First-principles data

formula	system	functional	remark	energy of a shear domain wall (Frenkel-Kontorova model) [eV/nm]	energy of a tensile domain wall (Frenkel-Kontorova model) [eV/nm]	width of a tensile domain wall (Frenkel-Kontorova model) [nm]
a bilayer of ZrSSe (Se-Zr-S from the bottom) on ZrSSe (S-Zr-Se from the bottom) sliding from AbC AcB to AbC BaC stacking	sites lettered from the bottom, anions in capitals	optB86b-vdW	not checked against measurements; sensitive to the choice of valence shells	0.654	1.035	6.67